Formula & Symmetry & Method & Remark & Result \\
\hline
zeta-divanadium pentoxide & - & r²SCAN + spin-orbit coupling & The holes are so heavy that they may hop rather than move in bands, which the calculation assumes & intrinsic Seebeck coefficient along the direction of highest electrical conductivity at 900 K -647 μV/K; undoped Seebeck coefficient along the second-best conducting direction at 900 K 130 μV/K; thermoelectric power of the undoped crystal along its least conducting principal axis at 900 K 153 μV/K \\
NbRuP & Pnma & HSE06 + spin-orbit coupling & - & S (undoped, 300 K) -4 μV/K; S (undoped, 600 K) -6 μV/K; S (undoped, 900 K) -4 μV/K \\
Sr2SnS3 & Immm & r²SCAN + spin-orbit coupling & - & S (undoped, 900 K) -282 μV/K \\
NaLi3Si6 & Pnma, no. 62 & HSE06 + spin-orbit coupling & - & c-axis Seebeck coefficient αc (undoped, T = 300 K) 154 μV/K; c-axis Seebeck coefficient αc (undoped, T = 600 K) 90 μV/K; c-axis Seebeck coefficient αc (undoped, T = 900 K) 84 μV/K \\
BaLa2ZnS5 & I4/mcm, no. 140 & r²SCAN + spin-orbit coupling & - & intrinsic a-axis thermopower at 900 K -411 μV/K; c-axis Seebeck coefficient αc (undoped, T = 900 K) 348 μV/K \\
AuSbF6 & Fm-3m, no. 225 & r²SCAN + spin-orbit coupling & The undoped crystal's own electrons and holes change the coefficient by 10 μV/K or more up to 10²⁰ per cm³ at 600 K and up to 10²⁰ at 900 K, and the second set's often at heavier doping and lower temperature too. Those values, of which some even have their sign reversed, hang on the gap, and on giving electrons and holes the same relaxation time. r2SCAN usually makes a gap too narrow. HSE06 gives these bands a gap of 1.70 eV & S (undoped, 300 K) -534 μV/K; S (undoped, 600 K) -288 μV/K; S (undoped, 900 K) -215 μV/K \\
Sc4Se5S & C2/m, no. 12 & r²SCAN + spin-orbit coupling & The undoped crystal's own electrons and holes change the coefficient by 10 μV/K or more up to 10²⁰ per cm³ at 300 K, up to 10²⁰ at 600 K and up to 10²¹ at 900 K, and the second set's often at heavier doping and lower temperature too. Those values, of which some even have their sign reversed, hang on the overlap, and on giving electrons and holes the same relaxation time. r2SCAN can close a real gap. HSE06 gives these bands a gap of 0.40 eV & S (undoped, 300 K) -31 μV/K; S (undoped, 600 K) -25 μV/K; S (undoped, 900 K) -27 μV/K \\
CdIn4Sb4Se & R3m, no. 160 & HSE06 + spin-orbit coupling & - & S (undoped, 300 K) -101 μV/K; S (undoped, 600 K) -84 μV/K; S (undoped, 900 K) -86 μV/K \\
ZnSnAsP & Cc, no. 9 & r²SCAN + spin-orbit coupling & The undoped crystal's own electrons and holes change the coefficient by 10 μV/K or more up to 10¹⁸ per cm³ at 900 K, and the second set's often at heavier doping and lower temperature too. Those values hang on the gap, and on giving electrons and holes the same relaxation time. r2SCAN usually makes a gap too narrow. HSE06 gives these bands a gap of 1.14 eV & intrinsic Seebeck coefficient along the direction of highest electrical conductivity at 600 K -325 μV/K; intrinsic Seebeck coefficient along the direction of highest electrical conductivity at 900 K -210 μV/K; undoped Seebeck coefficient along the second-best conducting direction at 600 K -438 μV/K; undoped Seebeck coefficient along the second-best conducting direction at 900 K -280 μV/K; thermoelectric power of the undoped crystal along its least conducting principal axis at 600 K -484 μV/K; thermoelectric power of the undoped crystal along its least conducting principal axis at 900 K -309 μV/K \\
IrSiTe & P21/c & HSE06 + spin-orbit coupling & - & intrinsic Seebeck coefficient along the direction of highest electrical conductivity at 900 K 572 μV/K; undoped Seebeck coefficient along the second-best conducting direction at 900 K 314 μV/K; thermoelectric power of the undoped crystal along its least conducting principal axis at 900 K -139 μV/K \\
Ba2ZnSbP & P2_1/m, no. 11 & HSE06 + spin-orbit coupling & - & S (undoped, 600 K) 289 μV/K; S (undoped, 900 K) 185 μV/K \\
IrSbS & Pca21 & r²SCAN + spin-orbit coupling & The undoped crystal's own electrons and holes change the coefficient by 10 μV/K or more up to 10¹⁸ per cm³ at 900 K, and the second set's often at heavier doping and lower temperature too. Those values hang on the gap, and on giving electrons and holes the same relaxation time. r2SCAN usually makes a gap too narrow. HSE06 gives these bands a gap of 1.79 eV & intrinsic a-axis thermopower at 900 K -343 μV/K; undoped b-axis Seebeck coefficient at 900 K -265 μV/K; c-axis Seebeck coefficient αc (undoped, T = 900 K) -220 μV/K \\
HgP2 & P6_3/mmc, no. 194 & r²SCAN + spin-orbit coupling & The undoped crystal's own electrons and holes change the coefficient by 10 μV/K or more up to 10¹⁹ per cm³ at 600 K and up to 10²⁰ at 900 K, and the second set's often at heavier doping and lower temperature too. Those values, of which some even have their sign reversed, hang on the gap, and on giving electrons and holes the same relaxation time. r2SCAN usually makes a gap too narrow. HSE06 gives these bands a gap of 0.27 eV & S (undoped, 300 K) -121 μV/K; S (undoped, 600 K) -115 μV/K; S (undoped, 900 K) -85 μV/K \\
CuSnSeF & P4/nmm, no. 129 & r²SCAN + spin-orbit coupling & The undoped crystal's own electrons and holes change the coefficient by 10 μV/K or more up to 10¹⁸ per cm³ at 600 K and up to 10¹⁹ at 900 K, and the second set's often at heavier doping and lower temperature too. Those values, of which some even have their sign reversed, hang on the gap, and on giving electrons and holes the same relaxation time. r2SCAN usually makes a gap too narrow. HSE06 gives these bands a gap of 1.23 eV & intrinsic a-axis thermopower at 600 K -110 μV/K; intrinsic a-axis thermopower at 900 K -77 μV/K; c-axis Seebeck coefficient αc (undoped, T = 600 K) -721 μV/K; c-axis Seebeck coefficient αc (undoped, T = 900 K) -542 μV/K \\
Ba4VN4 & P-1 & r²SCAN + spin-orbit coupling & The undoped crystal's own electrons and holes change the coefficient by 10 μV/K or more up to 10¹⁹ per cm³ at 300 K, up to 10²⁰ at 600 K and up to 10²⁰ at 900 K, and the second set's often at heavier doping and lower temperature too. Those values, of which some even have their sign reversed, hang on the gap, and on giving electrons and holes the same relaxation time. r2SCAN usually makes a gap too narrow. HSE06 gives these bands a gap of 0.36 eV & thermoelectric power of the undoped crystal along its least conducting principal axis at 300 K -229 μV/K; thermoelectric power of the undoped crystal along its least conducting principal axis at 600 K -181 μV/K; thermoelectric power of the undoped crystal along its least conducting principal axis at 900 K -171 μV/K \\
YCu2ScTe4 & P2/m, no. 10 & HSE06 + spin-orbit coupling & - & thermoelectric power of the undoped crystal along its least conducting principal axis at 300 K 221 μV/K; thermoelectric power of the undoped crystal along its least conducting principal axis at 600 K 166 μV/K; thermoelectric power of the undoped crystal along its least conducting principal axis at 900 K 125 μV/K \\
Ca5Al2Sb6 & Pbam, no. 55 & r²SCAN + spin-orbit coupling & The undoped crystal's own electrons and holes change the coefficient by 10 μV/K or more up to 10¹⁹ per cm³ at 600 K and up to 10²⁰ at 900 K, and the second set's often at heavier doping and lower temperature too. Those values hang on the gap, and on giving electrons and holes the same relaxation time. r2SCAN usually makes a gap too narrow. HSE06 gives these bands a gap of 0.55 eV & c-axis Seebeck coefficient αc (undoped, T = 300 K) 170 μV/K; c-axis Seebeck coefficient αc (undoped, T = 600 K) 141 μV/K; c-axis Seebeck coefficient αc (undoped, T = 900 K) 138 μV/K \\
CuIn2PS2 & I-4m2, no. 119 & r²SCAN + spin-orbit coupling & The undoped crystal's own electrons and holes change the coefficient by 10 μV/K or more up to 10¹⁸ per cm³ at 300 K, up to 10¹⁹ at 600 K and up to 10²⁰ at 900 K, and the second set's often at heavier doping and lower temperature too. Those values, of which some even have their sign reversed, hang on the gap, and on giving electrons and holes the same relaxation time. r2SCAN usually makes a gap too narrow. HSE06 gives these bands a gap of 0.97 eV & S (undoped, 300 K) -285 μV/K; S (undoped, 600 K) -150 μV/K; S (undoped, 900 K) -114 μV/K \\
Ba2ZnAs2 & Ibam, no. 72 & r²SCAN + spin-orbit coupling & The undoped crystal's own electrons and holes change the coefficient by 10 μV/K or more up to 10¹⁹ per cm³ at 900 K, and the second set's often at heavier doping and lower temperature too. Those values hang on the gap, and on giving electrons and holes the same relaxation time. r2SCAN usually makes a gap too narrow. HSE06 gives these bands a gap of 1.11 eV & intrinsic a-axis thermopower at 600 K 20 μV/K; intrinsic a-axis thermopower at 900 K -22 μV/K; undoped b-axis Seebeck coefficient at 600 K -515 μV/K; undoped b-axis Seebeck coefficient at 900 K -435 μV/K; c-axis Seebeck coefficient αc (undoped, T = 600 K) 201 μV/K; c-axis Seebeck coefficient αc (undoped, T = 900 K) 222 μV/K \\
Cu2GaAlTe4 & I-42m, no. 121 & r²SCAN + spin-orbit coupling & The undoped crystal's own electrons and holes change the coefficient by 10 μV/K or more up to 10¹⁸ per cm³ at 600 K and up to 10¹⁹ at 900 K, and the second set's often at heavier doping and lower temperature too. Those values, of which some even have their sign reversed, hang on the gap, and on giving electrons and holes the same relaxation time. r2SCAN usually makes a gap too narrow. HSE06 gives these bands a gap of 0.88 eV & intrinsic a-axis thermopower at 300 K -269 μV/K; intrinsic a-axis thermopower at 600 K -177 μV/K; intrinsic a-axis thermopower at 900 K -134 μV/K; c-axis Seebeck coefficient αc (undoped, T = 300 K) -214 μV/K; c-axis Seebeck coefficient αc (undoped, T = 600 K) -94 μV/K; c-axis Seebeck coefficient αc (undoped, T = 900 K) -44 μV/K \\
Ba2BiInSe5 & Cmc2_1, no. 36 & r²SCAN + spin-orbit coupling & - & S (undoped, 900 K) -255 μV/K \\
CuScZrSe4 & Imma, no. 74 & HSE06 + spin-orbit coupling & - & S (undoped, 300 K) -122 μV/K; S (undoped, 600 K) -46 μV/K; S (undoped, 900 K) -20 μV/K \\
Ba9Ge4O & I4/m, no. 87 & r²SCAN + spin-orbit coupling & The undoped crystal's own electrons and holes change the coefficient by 10 μV/K or more up to 10¹⁸ per cm³ at 300 K, up to 10²⁰ at 600 K and up to 10²⁰ at 900 K, and the second set's often at heavier doping and lower temperature too. Those values, of which some even have their sign reversed, hang on the gap, and on giving electrons and holes the same relaxation time. r2SCAN usually makes a gap too narrow. HSE06 gives these bands a gap of 0.39 eV & S (undoped, 300 K) -335 μV/K; S (undoped, 600 K) -214 μV/K; S (undoped, 900 K) -159 μV/K \\
Ca2PtO4 & Cmmm, no. 65 & r²SCAN + spin-orbit coupling & - & intrinsic a-axis thermopower at 900 K -60 μV/K; undoped b-axis Seebeck coefficient at 900 K 756 μV/K; c-axis Seebeck coefficient αc (undoped, T = 900 K) -182 μV/K \\